Calculated properties

compound	space group	system	functional	figure of merit zT at 900 K and optimal electron doping, with κl scaled from its 300 K value
Cd4BeSe5	I-4, No. 82	-	derived from AMSET without the carriers' screening of phonons (r2SCAN's bands fitted to HSE06's, with spin-orbit coupling), and from the phonons' Boltzmann equation (r2SCAN)	0.281
MgCdGe2As4	I-4, No. 82	temperature: 300	derived from AMSET without the carriers' screening of phonons (r2SCAN's bands fitted to HSE06's, with spin-orbit coupling), and from the phonons' Boltzmann equation (r2SCAN)	0.369
ScGa(BO3)2	R-3	-	derived from AMSET without the carriers' screening of phonons (r2SCAN's bands fitted to HSE06's, with spin-orbit coupling), and from the phonons' Boltzmann equation (r2SCAN)	0.0336
Zn2InPN4	Pmn2_1, No. 31	-	derived from AMSET without the carriers' screening of phonons (r2SCAN's bands fitted to HSE06's, with spin-orbit coupling), and from the phonons' Boltzmann equation (r2SCAN)	0.0387